amorphous SiO2 with 4.1 OH per nm², reaction O-H* + MoCl5 → O-MoCl4* + HCl at a full inhibitor layer of phenylphosphonic acid (bound by PhPO3H2 + OH* → PC6H6O3* + H2O; 3.4 per nm²), less one molecule per cell,, 1.45 nm² cell by optB88-vdW//r2SCAN+rVV10 (remark: not checked against measurements; one patch of a glass that a learned potential made; the slab has a lower form) => ΔE, separated reactants → separated products 0.02 eV
CHCCHCHCHO* + O* → CHCCHCHCO* + OH* step on the (110) surface of Mo by rev-vdW-DF2 (remark: not checked against measurements) => Δ$_{r}$E for separately adsorbed species 0.49 eV
the reaction IrF3* → IrF2* + F* on Al/Ir-terminated IrAl(110) by r2SCAN+rVV10//rev-vdW-DF2 (remark: this method puts whole depositions too far uphill) => Δ$_{r}$E for separately adsorbed species 0.09 eV
reaction Ir(cyclo[C(CHCH3)CHCHCHCH])* → Ir* + cyclo[C(CHCH3)CHCHCHCH]* on Si-terminated IrSi(011) (axes b < a < c) by optB88-vdW//rev-vdW-DF2 (remark: this method puts whole depositions too far uphill) => Δ$_{r}$E for separately adsorbed species 1.39 eV
Cu$_{2}$O(100) with a bridging OH density of 5.6 nm⁻², as a model of the native oxide on Cu, reaction HfCl4 → HfCl3* + Cl* at a full inhibitor layer of (dimethylamino)trimethylsilane (bound by SiMe3(NMe2) + H* → SiC3H9* + C2H7N; 2.8 per nm²), less one molecule per cell,, 1.43 nm² surface unit cell by rev-vdW-DF2//r2SCAN+rVV10 (remark: not checked against measurements) => reaction energy from the separated reactants to the adsorbed products -1.47 eV
clean TiN(100), reaction [C2H3O2]* + HfCl4 → Cl* + [C2H3O2]HfCl3* at a full inhibitor layer of acetic acid (bound by AcOH → C2H3O2* + ½ H2; 5.6 per nm²), 1.78 nm² surface unit cell by r2SCAN+rVV10 (remark: not checked against measurements; in the adsorbed product the ligand only bridges to the surface; other bonds change too) => reaction energy from the separated reactants to the adsorbed products -1.02 eV
W(110) surface reaction AlH$_{2}$(N(CH$_{3}$)$_{2}$) → AlH$_{2}$ + N(CH$_{3}$)$_{2}$ (all species adsorbed) by r2SCAN+rVV10//rev-vdW-DF2 (remark: this method puts whole depositions too far uphill) => Δ$_{r}$E for separately adsorbed species 0.04 eV
reaction SiHN(C(CH3)(NCH(CH3)2))(CH(CH3)2)* → iPr-amd* + SiH* on Ni/Si-terminated NiSi(010) (axes b < a < c), iPr-amd: N,N'-diisopropylacetamidinate by optB88-vdW//rev-vdW-DF2 (remark: not checked against measurements) => Δ$_{r}$E for separately adsorbed species -0.65 eV
reaction Si(CH3)(N(C(CH3)(NCH(CH3)2))(CH(CH3)2))* → iPr-amd* + SiCH3* on Co(0001), iPr-amd: N,N'-diisopropylacetamidinate by r2SCAN+rVV10//rev-vdW-DF2 (remark: not checked against measurements) => Δ$_{r}$E for separately adsorbed species -0.21 eV
reaction Ti(CH3CH(CH3)O)2* → Ti(CH3CH(CH3)O)(CH3C(CH3)O)* + H* on Al-terminated γ-TiAl(110) by rev-vdW-DF2 (remark: this method puts whole depositions too far uphill) => Δ$_{r}$E for separately adsorbed species 0.24 eV
surface reaction RhF(ads) + H(ads) → Rh(ads) + HF(ads) on Rh(111) by r2SCAN+rVV10//rev-vdW-DF2 (remark: this method puts whole depositions too far uphill; the slab's lower magnetic state isn't used) => Δ$_{r}$E for separately adsorbed species 0.99 eV
COH(ads) → OH(ads) + C(ads) on Ru(0001) by r2SCAN+rVV10//rev-vdW-DF2 (remark: not checked against measurements) => Δ$_{r}$E for separately adsorbed species -0.45 eV
reaction C2H2* → 2 CH* on Si-terminated hexagonal MoSi2(10-11) by optB88-vdW//rev-vdW-DF2 (remark: not checked against measurements) => Δ$_{r}$E for separately adsorbed species 0.26 eV
CH$_{2}$OH(ads) → CH$_{2}$(ads) + OH(ads) on NbSi$_{2}$(10$\bar{1}$2) with Si termination by r2SCAN+rVV10//rev-vdW-DF2 (remark: not checked against measurements) => Δ$_{r}$E for separately adsorbed species -1.60 eV
dissociation of SiH$_{3}$N(C(CH$_{3}$)(NCH$_{3}$))(CH$_{3}$)* into Me-amd* and SiH$_{3}$* on Co/Si-terminated CoSi(100), Me-amd: N,N'-dimethylacetamidinate by rev-vdW-DF2 (remark: not checked against measurements) => Δ$_{r}$E for separately adsorbed species -0.35 eV
reaction Al(iPr-amd)(CH3)2* → Al(CH3)2* + iPr-amd* on Cu(111), iPr-amd: N,N'-diisopropylacetamidinate by optB88-vdW//rev-vdW-DF2 (remark: this method puts whole depositions too far uphill) => Δ$_{r}$E for separately adsorbed species 0.86 eV
H/Si(100)-(2×1) at one H per dimer atom, reaction Mo(MeCp)(CO)2(NO) → Mo(MeCp)(CO)(NO)* + CO (Mo(MeCp)(CO)2(NO) = dicarbonyl(methylcyclopentadienyl)(nitrosyl)molybdenum), 1.18 nm² surface unit cell by rev-vdW-DF2//r2SCAN+rVV10 (remark: not checked against measurements) => reaction energy from the separated reactants to the adsorbed products 0.32 eV, ΔE, separated reactants → separated products 0.44 eV, energy cost of desorbing the volatile by-product 0.12 eV
Si$_{3}$H$_{8}$(a) + Br(a) → SiH$_{3}$SiH$_{2}$SiH$_{2}$(a) + HBr(a) on tetragonal WSi$_{2}$(112) (Si-terminated) by RPBE//rev-vdW-DF2 (remark: not checked against measurements) => Δ$_{r}$E for separately adsorbed species 0.65 eV
*Al(CH$_{3}$)$_{3}$Cl + *RuCl(CO)$_{3}$ → *Ru(CH$_{3}$)Cl(CO)$_{3}$ + *Al(CH$_{3}$)$_{2}$Cl on Al-terminated RuAl(100) by optB88-vdW//rev-vdW-DF2 (remark: this method puts whole depositions too far uphill; an adsorbate has partly split) => Δ$_{r}$E for separately adsorbed species 0.60 eV
organosilicate glass (SiCOH) with CH3/Si = 2/3 (Si$_{27}$C$_{18}$O$_{45}$H$_{54}$ model), reaction Si-CH3 + HCl → Si-Cl + CH4 of one molecule with one Si-CH3 bond, one bond chosen as representative, 1.85 Å long, coordination 3 O + 1 C at the attacked Si and 3 H + 1 Si at the leaving C, angles to the bond at that C 108°, 112°, 113° by rev-vdW-DF2 on r2SCAN+rVV10 geometries (remark: the same calculation in r2SCAN+rVV10 missed its lab check on reaction energies; the glass is a bond-switching model) => reaction energy (relative to the gas-phase molecule and pristine glass, by-product in the gas phase, negative if exothermic) -1.00 eV
reaction Al(C2H5)2(Cp)* → Al(C2H5)(Cp)* + C2H5* on Al/Rh-terminated RhAl(110) by RPBE//rev-vdW-DF2 (remark: this method puts whole depositions too far uphill) => Δ$_{r}$E for separately adsorbed species -0.33 eV
a-Al$_{2}$O$_{3}$, reaction Al-O + NH3 → Al-NH2 + H-O of one molecule with one Al-O bond, for one 1.83 Å Al–O bond chosen for its low-energy transition state, attacked Al coordinated by 5 O, leaving O by 3 Al, Al–O–Al angles 118° and 148° to that bond by rev-vdW-DF2 on r2SCAN+rVV10 geometries (remark: the same calculation in r2SCAN+rVV10 missed its lab check on reaction energies; a learned potential made the glass; other bonds change too; the search is unsure in glasses with a metal; includes a lasting rearrangement of the glass) => reaction energy ΔE referenced to the isolated molecule and the bare glass, negative if favorable 0.24 eV
the reaction Mo(N(CH3)2)4* → Mo(N(CH3)2)3* + N(CH3)2* on Mo/N-terminated β-Mo2N(001) by RPBE//rev-vdW-DF2 (remark: this method puts whole depositions too far uphill) => Δ$_{r}$E for separately adsorbed species -1.81 eV
the reaction CH* + O* → OH* + C* on Ir(111) by RPBE//rev-vdW-DF2 (remark: not checked against measurements) => Δ$_{r}$E for separately adsorbed species 0.74 eV
(0001) surface of GaN, hydrogen-terminated away from the reaction site, reaction CH3* + H* → CH4(g) (recombinative desorption) at two neighbouring top atoms (B-CH3 and Ga-H), H on 3 of every 4 surface atoms, 1.05 nm² slab cell by RPBE//r2SCAN+rVV10 (remark: not checked against measurements) => overall reaction energy, products separated 0.46 eV, pre-desorption reaction energy (to adsorbed products) 0.70 eV, energy needed to release the adsorbed product into the gas phase -0.24 eV
*AlH$_{3}$Cl → *AlH$_{2}$Cl + *H on Al$_{3}$Ti(110) (Al-terminated) by rev-vdW-DF2 (remark: this method puts whole depositions too far uphill) => Δ$_{r}$E for separately adsorbed species -0.09 eV
H-covered Ge(001)-2×1, reaction H* + H* → H2(g) (recombinative desorption; both atoms leave one Ge atom) with both atoms from the first of two neighbouring top atoms that aren't dimerised (GeH-H and SnH-H), 2.56 nm² cell by ωB97M-V//r2SCAN+rVV10 (remark: not checked against measurements) => overall reaction energy, products separated 0.91 eV, pre-desorption reaction energy (to adsorbed products) 1.08 eV
decomposition of surface-bound cyclopentadienyl into an adsorbed CCHCHCHCH ring and one hydrogen adatom on the silicon-terminated (10$\bar{1}$2) face of TaSi$_{2}$ by rev-vdW-DF2 (remark: not checked against measurements) => Δ$_{r}$E for separately adsorbed species -0.27 eV
*CH$_{4}$ → *CH$_{3}$ + *H on NiSi$_{2}$(111) (Si-terminated) by optB88-vdW//rev-vdW-DF2 (remark: not checked against measurements) => Δ$_{r}$E for separately adsorbed species -0.42 eV
reaction Hdmap* → dmap* + H* on Ni(111), Hdmap: 1-dimethylamino-2-propanol, dmap: 1-dimethylamino-2-propoxide by RPBE//rev-vdW-DF2 (remark: not checked against measurements) => Δ$_{r}$E for separately adsorbed species -0.43 eV
Si$_{0.75}$Ge$_{0.25}$(001)-(2×1):H, with the reaction site excluded from the H coverage, reaction Cl* + H* → HCl(g) (recombinative desorption) at neighbouring atoms of two dimers in one row (Si-Cl and Si-H), surface cell area 2.41 nm² by r2SCAN+rVV10 (remark: not checked against measurements; one random arrangement of the alloy) => overall reaction energy, products separated 3.19 eV, pre-desorption reaction energy (to adsorbed products) 3.16 eV, energy needed to release the adsorbed product into the gas phase 0.02 eV
amorphous HfO2 with 6.7 OH per nm², reaction O-H* + HfCp(OMe)3 → O-Hf(OMe)3* + CpH (HfCp(OMe)3 = (cyclopentadienyl)trimethoxohafnium), 1.19 nm² cell by HSE06-D3(BJ)//r2SCAN+rVV10 (remark: not checked against measurements; one patch of a glass that a learned potential made) => reaction energy from the separated reactants to the adsorbed products -2.07 eV, ΔE, separated reactants → separated products -1.63 eV, ΔE, separated reactants → separated products, annealed surface -1.81 eV, energy cost of desorbing the volatile by-product 0.44 eV